With r2SCAN meta-GGA, we obtain for self-trapped holes (a peroxide at charge +2) in amorphous InGaZnO4 (cooled at 3 K/ps) (on atoms within a few Å of an O site at the top of the valence band, originally bonded to Zn at 1.86 Å, In at 2.03 Å, In at 2.10 Å, Fermi level at the conduction band minimum, against the perfect film) (remark: a learned potential made the glass; not checked against measurements, and a related check on crystals missed; a single hole may be bound too weakly; one site in one model; the holes would rather be in the valence band) a formation energy of the defect in the +1 charge state of 1.51 eV. With PBEsol on r²SCAN geometries, we obtain for Ta monovacancy in a-Ir45Ta55 (mean over sites) (remark: not checked against measurements; a learned potential made the glass; only 2 sites gave a value; sites were chosen for an easy hop of the host's atom) an E_vac^f (reference: elemental bulk Ta) of 2.24 eV. Calculations on O interstitial in amorphous In-Ga-O (In:Ga = 2:1) (at a site where it rests at charge 0 as a peroxide ion, with O bonded to Ga at 1.86 Å, In at 2.17 Å, and O bonded to In at 2.22 Å, In at 2.52 Å, Fermi level at the conduction band minimum, against ½O2) with DD-PBE0 (remark: a learned potential made the glass; not checked against measurements, and a related check on crystals missed; one site in one model; includes a lasting rearrangement of the glass) yield a formation energy of the defect in the -2 charge state of -1.70 eV. With optB88-vdW//rev-vdW-DF2, we obtain for NH2NH adsorbed on Ru(0001) precovered with 1.3 PhEt per nm² (1.59 nm² cell, PhEt: ethylbenzene) (remark: the same calculation in rev-vdW-DF2 missed its lab check on clean surfaces) a formation energy relative to NH3(g) and H2(g) of 0.39 eV. With RPBE//rev-vdW-DF2, we obtain for SiFCH3 on the Si-terminated IrSi(011) surface (axes b < a < c) (remark: the same calculation in rev-vdW-DF2 missed its lab check) a formation energy referenced to gas-phase CH4, SiH4, HF and H2 of -1.71 eV. With optB88-vdW//rev-vdW-DF2, we obtain for surface-bound SiCl2SiCl3 on silicon-terminated tetragonal MoSi2(112) (remark: the same calculation in rev-vdW-DF2 missed its lab check) a formation energy (gas-phase references: HCl, SiH4, H2) of -5.61 eV. With rev-vdW-DF2, we obtain for Ta(NH2)Br2 adsorbed on the nitrogen-terminated (10-11) face of epsilon-phase TaN (remark: this method missed its lab check) a formation energy taking Ta(s), HBr(g), NH3(g) and H2(g) as the reference states of -5.31 eV. With optB88-vdW//rev-vdW-DF2, we obtain for atomic hydrogen adsorbed on rhodium (111) with iodine preadsorbed at 3.0 atoms/nm² (1.01 nm² cell) (remark: the same calculation in rev-vdW-DF2 missed its lab check on clean surfaces) a ΔEf (vs. H2(g)) of -0.43 eV and a ΔE_ads relative to the clean surface (positive = weaker adsorption) of 0.03 eV. Calculations on SiH2N(CH3)2(ads) on TiSi(210) (Si-term., b < c < a) with rev-vdW-DF2 (remark: this method missed its lab check) yield a formation energy referenced to gas-phase CH4, NH3, SiH4 and H2 of -0.02 eV. Calculations on CN adsorbed on Al/Ni-terminated NiAl(110) precovered with 6.4 CN per nm² (0.94 nm² cell) with rev-vdW-DF2 (remark: this method missed its lab check on clean surfaces; the layer rearranges into a higher form than its reference, and a lower one may exist) yield a formation energy (gas-phase references: CH4, NH3, H2) of 3.10 eV and a ΔE_ads relative to the clean surface (positive = weaker adsorption) of 0.83 eV. Calculations on CH2CCCHCHC* on Ir(211) with optB88-vdW//rev-vdW-DF2 (remark: the same calculation in rev-vdW-DF2 missed its lab check) yield a formation energy relative to CH4(g) and H2(g) of 5.50 eV. With rev-vdW-DF2, we obtain for adsorbed SiC on Al-terminated Al3Ta(110) (remark: this method missed its lab check) a formation energy (gas-phase references: CH4, SiH4, H2) of 1.67 eV. Calculations on amorphous indium gallium zinc oxide (In:Ga:Zn = 3:1:1 in atomic ratio) with interstitial fluorine (at a site where it rests at charge -1 as a fluoride ion, with F bonded to Zn at 2.13 Å, In at 2.21 Å, Ga at 2.24 Å, Fermi level at the conduction band minimum, against ½F2) with HSE06 hybrid DFT (remark: a learned potential made the glass; not checked against measurements; one site in one model) yield a formation energy of the defect in the -1 charge state of -2.87 eV. With DD-PBE0, we obtain for H interstitial in amorphous In-Zn-O (In:Zn = 1:2) (mean over sites, Fermi level at the conduction band minimum, against ½H2) (remark: a learned potential made the glass; not checked against measurements; some of its traps are shallow in r2SCAN, and may ionise in a larger cell) a formation energy of the defect in the -1 charge state of 0.60 eV and an energy of formation at charge -1, taking only the hydride form for charge -1 of 0.95 eV. With rev-vdW-DF2, we obtain for Mo(NH)Br3/β-Mo2N(001) (mixed Mo/N termination) (remark: this method missed its lab check; the program warned about an electronic state) a formation energy taking Mo(s), HBr(g), NH3(g) and H2(g) as the reference states of -5.75 eV. With HISS, we obtain for a Si vacancy near the interface of Si4O5N2 on Si(001) (3.3 Å into the Si from interface 2, at a site bonded to 4 Si, Fermi level at the VBM of Si, against Si) (remark: one site in one model; includes a wider rearrangement of the stack; not checked against measurements) a formation energy, charge state -2 of 6.14 eV. Calculations on O interstitial in amorphous In-Zn-O (In:Zn = 1:1) (at a site where it rests at charge 0 as a peroxide ion, with O bonded to Zn at 2.02 Å, In at 2.24 Å, and O bonded to In at 2.19 Å, In at 2.32 Å, Fermi level at the conduction band minimum, against ½O2) with DD-PBE0 (remark: a learned potential made the glass; not checked against measurements, and a related check on crystals missed; a single hole may be bound too weakly; one site in one model; includes a lasting rearrangement of the glass) yield a formation energy of the defect in the -1 charge state of 0.31 eV. Calculations on fluorine substituting for oxygen in amorphous indium gallium zinc oxide (In:Ga:Zn = 5:1:6) (at an O site originally bonded to Zn at 1.90 Å, Zn at 1.93 Å, In at 2.09 Å, Fermi level at the conduction band minimum, against ½F2 and ½O2) with r2SCAN meta-GGA (remark: a learned potential made the glass; not checked against measurements; one site in one model; includes a lasting rearrangement of the glass) yield a formation energy of the defect in the +1 charge state of -1.66 eV. With RPBE//rev-vdW-DF2, we obtain for CHNH2 adsorbed on Al/Ir-terminated IrAl(110) (remark: the same calculation in rev-vdW-DF2 missed its lab check) a formation energy (gas-phase references: CH4, NH3, H2) of 1.31 eV. Calculations on F-doped amorphous In-Ga-O (one F_O, In:Ga = 3:1) (at an O site originally bonded to Ga at 1.84 Å, Ga at 1.98 Å, In at 2.24 Å, In at 2.43 Å, Fermi level at the conduction band minimum, against ½F2 and ½O2) with HISS (remark: a learned potential made the glass; not checked against measurements; one site in one model) yield a formation energy of the defect in the +1 charge state of -0.66 eV and a formation energy of the defect in the -1 charge state of 1.54 eV. With optB88-vdW//rev-vdW-DF2, we obtain for Al(CH3)2Cp adsorbed on Al/Co-terminated CoAl(110) (remark: the same calculation in rev-vdW-DF2 missed its lab check; some starts fell apart, so it may be short-lived) a formation energy (against Al(CH3)2Cp(g)) of -1.55 eV and a formation energy E_f with respect to solid aluminum and gaseous CH4 and H2 of 5.29 eV. With optB88-vdW//rev-vdW-DF2, we obtain for Ni(cyclo[C(CHCH3)CHCHCHCH])(EtCp) adsorbed on Ni-terminated δ-Ni2Si(100) (axes b < a < c) (remark: the same calculation in rev-vdW-DF2 missed its lab check) a formation energy E_f with respect to solid nickel and gaseous CH4 and H2 of 11.07 eV. Calculations on BC adsorbed on Mo(321) with RPBE//rev-vdW-DF2 (remark: the same calculation in rev-vdW-DF2 missed its lab check) yield a formation energy (gas-phase references: BH3, CH4, H2) of -0.31 eV. With rev-vdW-DF2, we obtain for adsorbed CH3C(CH3)NCCH2 on Ni/Si-terminated NiSi(111) (remark: this method missed its lab check) a formation energy (gas-phase references: CH4, NH3, H2) of 4.14 eV.